First-principles data

W2ZnCaO8 (space group I-4, No. 82) | DFT (r2SCAN) (remark: doubtful: the cell and its end members may not have kept one structure) | CaWO4–ZnWO4 mixing energy (I41/a endmembers as reference): 32.58 meV atom⁻¹